First-principles data

## AgGa15Ge4Sb8Te4 (Cm, No. 8), (10-1) facet
r2SCAN+rVV10 results
surface energy: 0.69 J/m2

## BaCu2Ga (R-3m, No. 166), (10-14) facet
r²SCAN results
surface energy: 0.79 J/m2